At the r2SCAN meta-GGA level, niobium monocarbide (space group P6_3/mmc) shows a mass density of 7.76 g/cm³, a cohesive energy (E_coh) of 7.55 eV atom⁻¹ and a total density of states (TDOS) at EF of 0.377 per eV per atom. In experiments on NbC (NaCl type, Fm-3m), the cohesive energy is 8.31 eV per atom. In experiments on NbC (face-centred cubic, Fm-3m), the density is 7.82 g/cm³.
At the r2SCAN meta-GGA level, KC4N3 (space group P-1) shows a mass density of 1.50 g/cm³, an energy above the convex hull of competing phases of 278 meV atom⁻¹ and a cohesive energy (E_coh) of 5.62 eV atom⁻¹.
According to r²SCAN+rVV10, Sn3Ho4S12 (space group R3c) has a mass density of 5.46 g/cm³ and an energy above the convex hull of competing phases of 85 meV atom⁻¹.
At the r2SCAN meta-GGA level, AcBaH3 (space group P3m1) shows a mass density of 5.91 g/cm³, an energy above the convex hull of competing phases of 107 meV atom⁻¹, a cohesive energy (E_coh) of 3.01 eV atom⁻¹ and a total density of states (TDOS) at EF of 0.28 per eV per atom.
At the r2SCAN meta-GGA level, Zn4CsP3 (space group P4/mmm) shows a mass density of 4.72 g/cm³, an energy above the convex hull of competing phases of -46 meV atom⁻¹ and a cohesive energy (E_coh) of 2.51 eV atom⁻¹.
At the r2SCAN meta-GGA level, delafossite NbCuN2 shows a mass density of 6.18 g/cm³, an energy above the convex hull of competing phases of 137 meV atom⁻¹ and a cohesive energy (E_coh) of 5.56 eV atom⁻¹.
At the rev-vdW-DF2 level, SnBrF3 (space group P4/mmm) shows a mass density of 3.91 g/cm³.
According to r2SCAN meta-GGA, YLaS (space group P4/nmm) has a mass density of 5.12 g/cm³, an energy above the convex hull of competing phases of 141 meV atom⁻¹, a cohesive energy (E_coh) of 5.15 eV atom⁻¹ and a total density of states (TDOS) at EF of 0.77 per eV per atom.